Calculated properties

hybrid DFT (HSE06) predicts that Cu3Au-type Ni₃In has a net magnetization of 0.35 μ_B/atom. hybrid DFT (HSE06) gives MnZn3Se4 [P-43m] a net magnetization of 0.62 μ_B/atom. r²SCAN+SOC predicts that MnAl [Pm-3m] has a net magnetization of 1.66 μ_B/atom. DFT (PBEsol) predicts that stannite Cu2MnSnSe4 [I-42m] (+1% biaxial strain in the (001) plane) has a net magnetization of 0.59 μ_B/atom. SCAN+rVV10 gives S3 Te1 V1 W1 [P3m1] a net magnetization of 0.15 μ_B/atom. DFT (PBEsol) predicts that Ag1 In1 Mn1 S3 [P1] (-1% biaxial strain in the (001) plane) has a net magnetization of 0.00 μ_B/atom. DFT (PBEsol) predicts that Cr1 Rh3 [Pm-3m] has a net magnetization of 0.29 μ_B/atom. hybrid DFT (HSE06) predicts that Al1 O4 V1 Zn1 [Imma] has a net magnetization of 0.29 μ_B/atom. DFT (r2SCAN) predicts that Au5 Ti1 [Cmmm] has a net magnetization of 0.17 μ_B/atom. MN15-L gives α-oxygen a net magnetization of 1.00 μ_B/atom. hybrid DFT (HSE06) gives Cu1 Mn1 O6 Sr4 [C2/m] a net magnetization of 0.33 μ_B/atom. HISS gives Al3 Mn1 Rh2 [P4/mmm] (-1.5% biaxial strain in the (001) plane) a net magnetization of 0.52 μ_B/atom. rSCAN gives Pd2 Pt1 V1 [P4/mmm] a net magnetization of 0.34 μ_B/atom. optB88-vdW predicts that Ca2CoNiIn4 [Amm2] (on the lattice of Ca2NiAuIn4) has a net magnetization of 0.06 μ_B/atom. DFT (r2SCAN) predicts that NbVCN [P-6m2] has a net magnetization of 0.20 μ_B/atom. DFT (r2SCAN) gives Gd3 Mg1 O1 [R-3m] a net magnetization of 0.00 μ_B/atom. DFT (r2SCAN) predicts that Ca2 Co1 Ni2 [C2/m] (remark: not the ground state) has a net magnetization of 0.00 μ_B/atom. hybrid DFT (HSE06) predicts that Fe6 Ge1 La3 Si2 [C2/m] has a net magnetization of 1.18 μ_B/atom. hybrid DFT (HSE06) gives C2 Fe1 N2 S2 [C2/m] (remark: not the ground state) a net magnetization of 0.57 μ_B/atom. DFT (r2SCAN) predicts that As1 F6 Ni1 Rb1 [P3] (on the lattice of RbNiSbF6) has a net magnetization of 0.22 μ_B/atom. MVS gives Al3 Co1 Mn2 [P4/mmm] (remark: doubtful) a net magnetization of 0.92 μ_B/atom. DFT (r2SCAN) gives Hg1 Mn1 Se1 Te1 [P3m1] (remark: not the ground state) a net magnetization of 1.25 μ_B/atom. DFT (r2SCAN) gives Gd3ScO [Pm-3m] (+2.4% biaxial strain in the (001) plane) (remark: not the ground state) a net magnetization of 4.95 μ_B/atom. hybrid DFT (HSE06) gives Mn3 Ni6 Pd1 Pt2 [C2/m] (remark: doubtful: the cell isn't fully relaxed) a net magnetization of 1.51 μ_B/atom.